[HSE06] YAcCu2Ge2 in #164: theoretical band gap = 0.0 eV